Simulation summary

Formula & Case & Method & Remark & Result \\
\hline
TiN(100) (clean surface) & reaction NiCp2 → Ni(C5H5)* + C5H5* (NiCp2 = bis(cyclopentadienyl)nickel) at a full inhibitor layer of aniline (bound by aniline → C6H6N* + ½ H2; 4.5 per nm²), less one molecule per cell,, at a gas pressure of 10 Pa, in a 1.78 nm² simulation cell & transition-state theory on rev-vdW-DF2//r2SCAN+rVV10 & not checked against measurements; from a constrained structure, not a true saddle; with estimated vibrations & log10 of the rate constant of the reaction from the adsorbed state in s⁻¹ (250 °C) -22.0 \\
amorphous HfO2 with 6.7 OH per nm² & reaction HfCl4 → HfCl3* + Cl* at a full inhibitor layer of 1,3-dimethylimidazol-2-ylidene (bound by IMe + H* → C5H9N2*; 0.8 per nm²), 1.19 nm² cell & HSE06-D3(BJ)//r2SCAN+rVV10 & not checked against measurements; in the adsorbed product the ligand only bridges to the surface; one patch of a glass that a learned potential made & reaction energy (from the separated reactants to the adsorbed products) -3.23 eV \\
clean (110) surface of tungsten & reaction [C6H5O3P]H* + MoCl5 → [C6H5O3P]MoCl4* + HCl at a full inhibitor layer of phenylphosphonic acid (bound by PhPO3H2 → PC6H6O3* + ½ H2; 2.0 per nm²), simulation cell cross-section 1.48 nm² & r2SCAN+rVV10 & - & Bader charge of the reacting O atom at the transition state -1.47 e; Bader charge of the reacting H atom at the transition state 0.52 e; Bader charge of the reacting Mo atom at the transition state 1.94 e; Bader charge of the reacting Cl atom at the transition state -0.50 e \\
methylated amorphous SiO2 (a model of SiOCH), with 2.8 Si-CH3 and 1.4 OH per nm² & reaction Ru(tmm)(CO)3 → Ru(tmm)(CO)2* + CO (Ru(tmm)(CO)3 = tricarbonyl(trimethylenemethane)ruthenium) at a full inhibitor layer of (tert-butyl)(dimethylamino)dimethylsilane (bound by SiMe2(tBu)(NMe2) + H* → SiC6H15* + C2H7N; 0.7 per nm²), 1.45 nm² cell, gas at 10 Pa & transition-state theory on rev-vdW-DF2//r2SCAN+rVV10 & not checked against measurements; a spectator ligand has slipped on or left its metal; from a constrained structure, not a true saddle; one patch of a glass that a learned potential made; the constraint may raise the top; the slab may have a lower form; the true top may be higher; with estimated vibrations & log10 of the net rate per site in s⁻¹, ignoring competing reactions (150 °C) -24.9; log10 of the net rate per site in s⁻¹, ignoring competing reactions (250 °C) -20.2; log10 of the net rate per site in s⁻¹, ignoring competing reactions (350 °C) -17.0 \\